Simulation summary

ZrCuGe in P4/nmm, Ni substituting for Cu, 1 in 8 | r2SCAN+rVV10 | density of states within about 0.4 eV of the Fermi level 0.385 states/eV per atom
Ca3MgIn4(110) surface in P4/mmm, 13.1 Å thick layer | r²SCAN | mean distance to the nearest neighbour 3.186 Å | shortest distance between two atoms 3.009 Å
stannite Cu2CdGeTe4, platinum dopant on a cadmium site, 1/4 substitution | HSE (remark: doubtful: it includes the strain energy of another functional's geometry) | substitution energy 1.49 eV
Ag2Te2O7 in Imma | r²SCAN | calculated band gap 0.00 eV
Pb2HgO2Cl2(110) surface in C2/m, 3.7 Å thick layer | PET-MAD-S 1.6 (machine-learned potential) | surface energy 0.26 J/m2
wurtz-kesterite Ag2ZnSiS4, oxygen dopant on a sulfur site (site 2 of 4), 1/16 substitution | GGA-PBEsol | substitution energy -1.55 eV
A15 Mo3Al, indium dopant on an aluminum site, In doping level: 6.25% | GGA-PBEsol | density of states within about 0.4 eV of the Fermi level 0.450 states/eV per atom
Na2PdH6(111) surface in Fm-3m, 16.7 Å thick layer | WC | electron affinity 2.64 eV
Sn2GeSi9 in P1, Al substituting for Sn (next to 2 Ge and 2 Si), 1 in 4 | PET-OMAD-S (machine-learned potential) | substitution energy -0.04 eV
ZrSn2S6 in P-31m | GW (G₀W₀@PBE) | calculated band gap 1.61 eV
MgSc3In(110) surface in Cmcm, 9.1 Å thick layer | GGA-PBEsol | surface energy 1.39 J/m2
ordered Ge0.1875Si0.8125 in Pmm2, neutral silicon antisite on the germanium site (site 3 of 3), 32-atom simulation cell | GW (G₀W₀@r2SCAN) | calculated widest gap near the Fermi level 1.042 eV | calculated gap between filled and empty levels 1.042 eV
Li2ZnGeS4 in Pc, Sb substituting for Ge, 1 in 4 | DSH | calculated widest gap near the Fermi level 1.798 eV | calculated gap between filled and empty levels 1.661 eV | net spin moment of the cell 1 μB | largest spin moment on one atom 0.185 μB [observed: undoped Li2ZnGeS4 (β, monoclinic, Pc): band gap 3.49 eV]
PbTe3 in P4/nmm | r2SCAN+rVV10+SOC | density of states within about 0.4 eV of the Fermi level 0.486 states/eV per atom
Ta4Nb4Cr12CoNi3 in C2/m | SevenNet-l3i5 (machine-learned potential) | volume 13.7 Å³/atom
rock-salt ZrC in Fm-3m, Cd substituting for Zr, 1 in 16 | r2SCAN+D3(BJ)-ATM | density of states within about 0.4 eV of the Fermi level 0.227 states/eV per atom
AgCdAlTe3 in Cm, tin dopant on an aluminum site, 1/6 substitution | HSE (remark: doubtful: a missing or small moment may come from starting with too little spin, or none) | calculated gap between filled and empty levels 0.000 eV
Ag2CdSiSeTe3(010) surface in Cm, 4.4 Å thick layer | GGA-PBEsol | electron affinity 3.62 eV
VO2(101) surface in I4/m, 8.1 Å thick layer | DFT-LDA | density of states within about 0.2 eV of the Fermi level 0.432 states/eV per atom | spin polarisation near the Fermi level 81.67 % | largest spin moment on one atom 1.565 μB
HgZn2S3 in P21 | GGA-PBEsol (remark: doubtful: it relaxed to a cell whose proportions differ from the given one's by over 8%) | transverse speed of sound in a polycrystal 2.156 km/s | elastic Debye temperature 260.9 K
Sc4In3N7 in R3, oxygen dopant on a nitrogen site (site 2 of 3), 1/14 substitution | GGA-PBEsol | substitution energy -2.07 eV
Ba3MgY3Se8 in R-3m, neutral vacant yttrium site, 30-atom supercell, referenced to the pure elements | HSE (remark: doubtful: it includes the strain energy of another functional's geometry) | formation energy 5.29 eV
In6Ga2P3As5 in P1, neutral vacant phosphorus site (next to 2 Ga and 2 In), 32-atom simulation cell | r²SCAN | calculated widest gap near the Fermi level 0.307 eV | calculated gap between filled and empty levels 0.000 eV
AuCu2GaTe4 in I-42m, zinc dopant on a gallium site, 1/4 substitution | r²SCAN | density of states within about 0.4 eV of the Fermi level 0.547 states/eV per atom
Co4PtNi8 in C2/m, (100) surface, 7.8 Å film | GGA-PBEsol | work function 4.54 eV
YNi2Cu4, slab model of the (101) surface, roughly 8 angstroms thick, using the ordered phase's crystallographic axes, outermost copper atoms replaced by palladium | rev-vdW-DF2 (remark: doubtful) | density of states within about 0.2 eV of the Fermi level 0.854 states/eV per atom
L12 NbRu3, lead dopant on a niobium site, 1/8 substitution | SevenNet-0 (machine-learned potential) | substitution energy 2.56 eV
WSiC2 in R3m | DFT-LDA | density of states within about 0.4 eV of the Fermi level 0.420 states/eV per atom
Ge2Si7C in R3m, neutral vacant silicon site (site 5 of 7), 30-atom supercell, referenced to the pure elements | r²SCAN | formation energy 1.34 eV
CdHg2Zn2Se5(010) surface in Imm2, 8.3 Å thick layer | GGA-PBEsol | electron affinity 4.51 eV
RuIr2Co(110) surface in P4/mmm, 7.5 Å thick layer | DFT-LDA (remark: doubtful) | magnetic moment 0.28 μB/atom
Pb2CdSnSe4 in R-3m, neutral copper interstitial, 32-atom simulation cell | r²SCAN | largest shift of a host atom 0.272 Å